Simulation summary

According to PBE0-D3(BJ), the gas-phase reaction Ta(OMe)5 + H2 → TaH(OMe)4 + MeOH has an absolute wavenumber of the transition state's imaginary normal mode of 1078 cm-1, a H···H separation in the TS geometry for the bond undergoing cleavage of 1.027 Å, a d_TS(Ta-O), breaking bond of 2.173 Å, a forming O-H bond length in the transition state of 1.232 Å and a forming Ta-H bond length in the transition state of 2.037 Å.
According to PBE0-D3(BJ), the gas-phase reaction Al(CH3)2Cl → Al(CH2)Cl + CH4 has an imaginary-mode wavenumber at the first-order saddle point, sign dropped of 1251 cm-1, a d_TS(C-H), breaking bond of 1.677 Å, a d_TS(Al-C), breaking bond of 2.173 Å and a C-H bond length in the transition state (forming bond) of 1.335 Å.
At the PBE0-D3(BJ) level, the gas-phase reaction V(NtBu)(NMe2)3 → V(NtBu)H(NMe2)2 + MeN=CH2 shows an absolute wavenumber of the transition state's imaginary normal mode of 210 cm-1, a d_TS(C-H), breaking bond of 1.803 Å, a d_TS(V-N), breaking bond of 2.536 Å and a forming V-H bond length in the transition state of 1.694 Å.
According to PBE0-D3(BJ), the gas-phase reaction ZnMe(nPr) → ZnHMe + propene has an absolute wavenumber of the transition state's imaginary normal mode of 750 cm-1, a d_TS(C-H), breaking bond of 1.672 Å, a d_TS(Zn-C), breaking bond of 2.093 Å and a forming Zn-H bond length in the transition state of 1.664 Å.
According to PBE0-D3(BJ), the gas-phase reaction MoCp2H2 + H2 → MoCpH3 + CpH has an absolute wavenumber of the transition state's imaginary normal mode of 1040 cm-1, a H···H separation in the TS geometry for the bond undergoing cleavage of 1.254 Å, a d_TS(Mo-C), breaking bond of 2.434 Å, a forming C-H bond length in the transition state of 1.509 Å and a forming Mo-H bond length in the transition state of 1.714 Å.
According to PBE0-D3(BJ), the gas-phase reaction SiH2(NMe2)2 → Si(NMe2)2 + H2 has an absolute wavenumber of the transition state's imaginary normal mode of 1255 cm-1, a shortest Si-H distance in the transition state (breaking bond) of 1.519 Å, a longest Si-H distance in the transition state (breaking bond) of 1.740 Å and a TS H-H distance (new bond) of 1.137 Å.
At the PBE0-D3(BJ) level, the gas-phase reaction P(OtBu)3 + NH3 → P(NH2)(OtBu)2 + tBuOH shows an absolute wavenumber of the transition state's imaginary normal mode of 182 cm-1, a d_TS(N-H), breaking bond of 1.043 Å, a d_TS(P-O), breaking bond of 2.123 Å, a forming O-H bond length in the transition state of 1.712 Å and a forming P-N bond length in the transition state of 1.868 Å.
At the PBE0-D3(BJ) level, the gas-phase reaction La(OtBu)3 + H2O → La(OH)(OtBu)2 + tBuOH shows an absolute wavenumber of the transition state's imaginary normal mode of 784 cm-1, a d_TS(O-H), breaking bond of 1.205 Å, a d_TS(La-O), breaking bond of 2.400 Å, a forming O-H bond length in the transition state of 1.220 Å and a forming La-O bond length in the transition state of 2.462 Å.
At the ωB97M-V level, the gas-phase reaction GaBr3 + H2O → GaBr2(OH) + HBr shows an absolute wavenumber of the transition state's imaginary normal mode of 296 cm-1, a d_TS(O-H), breaking bond of 1.606 Å, a d_TS(Ga-Br), breaking bond of 2.727 Å, a forming Br-H bond length in the transition state of 1.504 Å and a forming Ga-O bond length in the transition state of 1.833 Å.
According to PBE0-D3(BJ), the gas-phase reaction SnH3(CF3) → SnH2 + CHF3 has an absolute wavenumber of the transition state's imaginary normal mode of 1038 cm-1, a d_TS(Sn-H), breaking bond of 1.721 Å, a d_TS(Sn-C), breaking bond of 2.614 Å and a forming C-H bond length in the transition state of 1.717 Å.
According to PBE0-D3(BJ), the gas-phase reaction Sn(OtBu)4 + NH3 → Sn(NH2)(OtBu)3 + tBuOH has an absolute wavenumber of the transition state's imaginary normal mode of 1092 cm-1, a d_TS(N-H), breaking bond of 1.264 Å, a d_TS(Sn-O), breaking bond of 2.208 Å, a forming O-H bond length in the transition state of 1.225 Å and a forming Sn-N bond length in the transition state of 2.152 Å.
At the PBE0-D3(BJ) level, the gas-phase reaction GaH2(NEt2) → GaH + HNEt2 shows an absolute wavenumber of the transition state's imaginary normal mode of 1377 cm-1, a d_TS(Ga-H), breaking bond of 1.631 Å, a d_TS(Ga-N), breaking bond of 2.019 Å and a forming N-H bond length in the transition state of 1.552 Å.
At the PBE0-D3(BJ) level, the gas-phase reaction InH3 → InH + H2 shows an absolute wavenumber of the transition state's imaginary normal mode of 1323 cm-1, a shortest In-H distance in the transition state (breaking bond) of 1.698 Å, a longest In-H distance in the transition state (breaking bond) of 2.001 Å and a TS H-H distance (new bond) of 1.479 Å.
At the PBE0-D3(BJ) level, the gas-phase reaction BMe2(OtBu) → BMe2(OH) + Me2C=CH2 shows an absolute wavenumber of the transition state's imaginary normal mode of 1265 cm-1, a d_TS(C-H), breaking bond of 1.262 Å, a d_TS(O-C), breaking bond of 2.177 Å and a forming O-H bond length in the transition state of 1.393 Å.
According to ωB97M-V, the gas-phase reaction cyclo[CH2CH2CH2CH2CH2CH2] → cyclo[CH2CH2CH2CH2CHCH] + H2 has an imaginary-mode wavenumber at the first-order saddle point, sign dropped of 1927 cm-1, a d_TS(C-H), breaking bond of 1.576 Å and a TS distance of the nascent H–H bond of 0.973 Å.
At the PBE0-D3(BJ) level, the gas-phase reaction HfMe4 + H2O → HfMe3(OH) + CH4 (remark: a structure keeps a stray imaginary mode) shows an absolute wavenumber of the transition state's imaginary normal mode of 925 cm-1, a d_TS(O-H), breaking bond of 1.141 Å, a d_TS(Hf-C), breaking bond of 2.413 Å, a forming C-H bond length in the transition state of 1.498 Å and a forming Hf-O bond length in the transition state of 2.192 Å.
At the PBE0-D3(BJ) level, the gas-phase reaction TeH(NEt2) → Te + HNEt2 shows an absolute wavenumber of the transition state's imaginary normal mode of 1437 cm-1, a d_TS(Te-H), breaking bond of 1.741 Å, a d_TS(Te-N), breaking bond of 2.171 Å and a forming N-H bond length in the transition state of 1.542 Å.
At the PBE0-D3(BJ) level, the gas-phase reaction PH2(NCO) → PH + HNCO shows an absolute wavenumber of the transition state's imaginary normal mode of 663 cm-1, a d_TS(P-H), breaking bond of 1.817 Å, a d_TS(P-N), breaking bond of 1.913 Å and a forming N-H bond length in the transition state of 1.107 Å.
At the PBE0-D3(BJ) level, the gas-phase reaction P(NMe2)3 + NH3 → P(NH2)(NMe2)2 + HNMe2 shows an absolute wavenumber of the transition state's imaginary normal mode of 211 cm-1, a d_TS(N-H), breaking bond of 1.608 Å, a d_TS(P-N), breaking bond of 1.940 Å, a forming N-H bond length in the transition state of 1.080 Å and a forming P-N bond length in the transition state of 2.172 Å.
According to PBE0-D3(BJ), the gas-phase reaction Hf(OtBu)4 + NH3 → Hf(NH2)(OtBu)3 + tBuOH has an absolute wavenumber of the transition state's imaginary normal mode of 765 cm-1, a d_TS(N-H), breaking bond of 1.390 Å, a d_TS(Hf-O), breaking bond of 2.218 Å, a forming O-H bond length in the transition state of 1.125 Å and a forming Hf-N bond length in the transition state of 2.239 Å.
At the PBE0-D3(BJ) level, the gas-phase reaction Ca(NMe2)2 → CaH(NMe2) + MeN=CH2 shows an absolute wavenumber of the transition state's imaginary normal mode of 198 cm-1, a d_TS(C-H), breaking bond of 2.441 Å, a d_TS(Ca-N), breaking bond of 2.411 Å and a forming Ca-H bond length in the transition state of 2.091 Å.
According to PBE0-D3(BJ), the gas-phase reaction La(iPr-fmd)3 + H2O → La(OH)(iPr-fmd)2 + HiPr-fmd (iPr-fmd: N,N'-diisopropylformamidinato) has an absolute wavenumber of the transition state's imaginary normal mode of 511 cm-1, a d_TS(O-H), breaking bond of 1.149 Å, a d_TS(La-N), breaking bond of 3.122 Å, a forming N-H bond length in the transition state of 1.343 Å and a forming La-O bond length in the transition state of 2.457 Å.
According to ωB97M-V, the gas-phase reaction MoH2Cp2 → MoCp2 + H2 (remark: spin-contaminated; a bond opens before this saddle, over an unknown barrier) has an imaginary-mode wavenumber at the first-order saddle point, sign dropped of 454 cm-1, a shortest Mo-H distance in the transition state (breaking bond) of 2.581 Å, a longest Mo-H distance in the transition state (breaking bond) of 2.636 Å and a TS distance of the nascent H–H bond of 0.753 Å.
At the PBE0-D3(BJ) level, the gas-phase reaction W(OiPr)5 → WH(OiPr)4 + Me2CO shows an absolute wavenumber of the transition state's imaginary normal mode of 136 cm-1, a d_TS(C-H), breaking bond of 2.067 Å, a d_TS(W-O), breaking bond of 2.255 Å and a forming W-H bond length in the transition state of 1.773 Å.